First-principles data

formula  symmetry  case  observed  functional  remark  result
Li3AgCl3Br  I4mm  +1% [110] uniaxial strain  -  HSE06@PBE  -  calculated Eg^dir 4.788 eV
MnFeAs  P4/nmm  +3% uniaxial deformation along [110], cell otherwise fixed  unstrained MnFeAs (P4/nmm): ordered moment = 3.6 μB (for Mn, neutron diffraction)  LAK  -  electronic density of states near the Fermi level (within about 0.4 eV) 0.689 states/eV per atom; maximum local spin moment 3.840 μB
GeZr2O6  Immm  -  -  MACE-MPA-0 (machine-learned potential)  without LO-TO splitting  highest-frequency Γ mode without LO–TO splitting 607 cm-1
TiWSn4  Fdd2  -  -  revTPSS  -  electronic density of states near the Fermi level (within about 0.4 eV) 0.565 states/eV per atom
HfGe2SiO8  C2/m  -  -  PBEsol  -  heat of formation -2.44 eV/atom
HfSnTe2Se2  C2  -  -  PET-MAD-S 1.6+D3(BJ) (machine-learned potential)  -  heat of formation -0.53 eV/atom
WNbS4  P-6m2  in the WVS4 lattice  -  r2SCAN+rVV10  -  electronic density of states near the Fermi level (within about 0.2 eV) 0.395 states/eV per atom
HfZr4CN4  R-3m  +4.5% uniaxial deformation along [0001], cell otherwise fixed  -  PET-OMAD-S (machine-learned potential)  -  strain energy per atom 26.72 meV/atom; σ (uniaxial, tension positive) 15.35 GPa